Calculated properties

| crystal | symmetry | theory | remark | formation energy [eV/atom] |
|---|---|---|---|---|
| cubic Cl6 K2 S1 | Fm$\bar{3}$m | WC | - | -1.1 |
| hexagonal Mg1 Ni2 Te3 | P6$_{3}$22 | r²SCAN | - | -0.2 |
| In2Ga2PSb3 | Amm2 | MACE-MPA-0 (machine-learned potential) | - | -0.1 |
| monoclinic Ag2 Br4 Pb1 | C2/m | WC | doubtful: it includes the strain energy of another functional's geometry | -0.6 |
| monoclinic Sc1 Te8 Y3 | C2 | PBEsol | - | -1.2 |
| monoclinic Ni2 Ru2 W1 | C2/m | PET-OMat-S (machine-learned potential) | - | 0.0 |
| Bi4TeSe3S2 | Cm | r²SCAN+D3(BJ) | - | -0.4 |
| V3S2 | I4/mmm | rVV10 | - | -0.8 |
| orthorhombic Au1 Ca3 Pd2 | Cmmm | HSE06 | doubtful: it includes the strain energy of another functional's geometry | -0.7 |
| trigonal Ba1 Fe2 O9 Pb1 Sr2 | P$\bar{3}$m1 | r²SCAN | - | -2.1 |
| tetragonal Au3 Hf2 | I4/mmm | PBEsol | - | -0.5 |
| monoclinic Br2 Cl1 Rb1 Tl2 | Cm | MS1 | doubtful: it includes the strain energy of another functional's geometry | -1.3 |
| Ta2V2Cr3W5Mo4 | I-42m | MACE-MPA-0 (machine-learned potential) | - | 0.0 |
| tetragonal Ge1 In2 S1 Te2 | I4mm | HSE06 | doubtful: it includes the strain energy of another functional's geometry | -0.2 |
| rhombohedral C8 Si7 Ta1 | R3m | PBEsol | - | -0.2 |
| monoclinic Pt2 S6 Sn1 | C2/m | PET-OMat-S (machine-learned potential) | doubtful: it includes the strain energy of another functional's geometry | -0.4 |